[rev-vdW-DF2//r²SCAN+rVV10] α-cristobalite SiO2(101) with 4.9 ≡Si-OH per nm² (one OH per surface Si bearing it), etch step (*NH)2(*O)SiF + HF(g) + HF(g) → (*NH)(*O)SiF2···*NH2 + HF(g) (HF adding across the Si-N back bond, with a second HF as the proton's relay; NH in place of two of the site's O neighbours), 1.63 nm² supercell (remark: r2SCAN+rVV10 missed its lab check on barriers; a higher saddle may lie on the way; the saddle covers only a later part of the step): forward activation barrier starting from the adsorbed reactant = 0.38 eV, transition state energy with respect to the separated reactants = -0.64 eV
[HSE06-D3(BJ)//r²SCAN+rVV10 with a ωB97M-V cluster correction] (2×1) phase of H-capped Si(001), reaction GaCH3(g) + H* → GaH(CH3)* (insertion in a surface bond) at a surface Si atom, cell area 2.36 nm² (remark: not checked against measurements): E(TS) − E(adsorbed reactants) = 0.93 eV, TS energy relative to isolated reactants = 0.44 eV, reverse activation barrier E_a,r = 1.54 eV